{"compound": "rhombohedral NiLaO3", "method": "DFT-r2SCAN", "shear elastic modulus [GPa]": 80, "modulus of elasticity [GPa]": 210}
{"compound": "orthorhombic Cs2NO3Cl(111) surface", "space_group": "No. 62", "method": "r²SCAN+rVV10", "E_surf [J/m2]": 0.24}
{"compound": "monoclinic FeZn2F6", "space_group": "No. 12", "system": "temperature: 300", "method": "r²SCAN+U", "r2SCAN+U BTE 4ph share of heat-carrying phonon scattering at room temperature [%]": 12.5, "MFP above which phonons contribute half of κL at room temperature from the Boltzmann transport equation with r²SCAN+U [nm]": 13.8}
{"compound": "Mn2TiGe", "space_group": "Fm-3m", "method": "DFT-r2SCAN", "site magnetic moment (max.) [Bohr magnetons]": 3.16, "magnetisation μ0M [T]": 1.00, "unsigned degree of spin polarisation at EF [%]": 15}
{"compound": "hexagonal In3Au2", "space_group": "No. 194", "method": "DFT-r2SCAN", "atomic volume [Å3/atom]": 23.2}
{"compound": "cubic BiLa8S7", "space_group": "No. 225", "system": "gap: HSE06", "method": "an index that was given by hand", "remark": "with an index that was given by hand", "reticle-induced offset in best focus between two pitches [nm]": 6.6, "absorber thickness for OD = 3 at λ = 193 nm [nm]": 57, "image contrast of the mask's dense lines [%]": 95.3, "n (film, λ = 193 nm)": 1.70, "Im(ñ) of the film at 193 nm": 1.90}
{"compound": "hexagonal Hg3Mg5", "space_group": "No. 193", "method": "DFT-r2SCAN", "net magnetization [μ_B/atom]": 0.00}
{"compound": "triclinic SnCd3Hg3TlAs3Se12", "space_group": "No. 1", "method": "r²SCAN+rVV10", "E_f [eV per atom]": -0.36}
{"compound": "orthorhombic ZnSb3O8", "space_group": "No. 71", "method": "r²SCAN, from the optical spectrum", "conduction-electron plasma energy [eV]": 3.17}
{"compound": "spinel Al2CdO4(311) surface", "method": "DFT-r2SCAN", "valence band maximum below the vacuum level [eV]": 5.92}
{"compound": "monoclinic Si3BAs5", "space_group": "No. 12", "system": "temperature: 300", "method": "DFT-r2SCAN", "κL along c at room temperature (r2SCAN-BTE) [W/m-K]": 11.56}
{"compound": "cubic NiScAs", "space_group": "No. 216", "method": "DFT-HSE06", "calculated min. direct gap [eV]": 1.63}
{"compound": "monoclinic AuAsTe", "space_group": "No. 15", "method": "r²SCAN+rVV10", "crystal density [g/cc]": 8.85, "E_compound − E_competing phases [meV/atom]": 3, "cohesive energy per atom [eV per atom]": 3.15}
{"compound": "orthorhombic IrLaB", "space_group": "No. 64", "method": "DFT-r2SCAN", "E_f [eV per atom]": -0.75}
{"compound": "Zr3NiAl2N", "space_group": "Fd-3m", "method": "DFT-r2SCAN", "bulk elastic modulus [GPa]": 162}
{"compound": "LuScAl2O6", "space_group": "Ibca", "method": "MPB, on r²SCAN with the gap of HSE06", "short-wavelength limit of anomalous group-velocity dispersion in a waveguide [nm]": 547}
{"compound": "orthorhombic CaLiN", "space_group": "No. 33", "system": "temperature: 300", "method": "Boltzmann equation in PET-MAD, on a structure that the potential relaxed and DFT didn't", "coherence fraction κC/κL at room temperature (MLIP, BTE) [%]": 27.29, "four-phonon scattering rate normalized to the total rate for heat-carrying phonons at room temperature (BTE with MLP force constants) [%]": 8.7, "phonon MFP at 50% of cumulative κL at room temperature from the Boltzmann transport equation with an MLIP [nm]": 14.7, "κph(300 K) along a from Boltzmann transport with a machine-learned force field [W/m-K]": 1.71, "lattice thermal conductivity along the b axis at room temperature from the Boltzmann transport equation with a machine-learning potential [W/m-K]": 2.86, "c-axis κ_lat at room temperature from Boltzmann transport with a machine-learned force field [W/m-K]": 2.50}
{"compound": "monoclinic ZnCdSb2", "space_group": "No. 14", "method": "DFT-r2SCAN", "bulk elastic modulus [GPa]": 51}
{"compound": "cubic SnS2", "space_group": "No. 227", "method": "DFT-r2SCAN", "lattice contribution to the thermal conductivity at room temperature, maximized over direction (Boltzmann equation, r2SCAN functional) [W/m-K]": 6.50}
{"compound": "monoclinic TiCr2O5(10-1) surface", "space_group": "No. 15", "method": "r²SCAN+U", "valence band maximum below the vacuum level [eV]": 6.07}
{"compound": "trigonal GaIn2SiS3", "space_group": "No. 164", "method": "HSE06+D3", "net magnetization [μ_B/atom]": 0.00}
{"compound": "orthorhombic GeOsSe", "space_group": "No. 31", "method": "r²SCAN+rVV10", "net magnetization [μ_B/atom]": 0.00}
{"compound": "orthorhombic Cu3Na3SeS2", "space_group": "No. 63", "method": "r²SCAN+rVV10", "bulk elastic modulus [GPa]": 28}
{"compound": "tetragonal SnMg2GeN4", "space_group": "No. 82", "system": "temperature: 300", "method": "DFT-HSE06", "lattice thermal conductivity (LTC) along the highest-LTC direction, HSE06-BTE, 300 K [W/m-K]": 51.72, "orientation-averaged phonon thermal conductivity at room temperature excluding phonon-isotope scattering (BTE with the HSE06 hybrid functional) [W/m-K]": 53.50, "Γ_4ph/Γ_total of heat-carrying modes (300 K, BTE, HSE06) [%]": 1.7, "thermal-conductivity-weighted median phonon mean free path at room temperature from HSE06 BTE calculations [nm]": 303.2, "BTE-calculated a-axis lattice thermal conductivity κL at room temperature at the HSE06 level [W/m-K]": 47.27, "κph,b (300 K, HSE06 BTE) [W/m-K]": 47.27}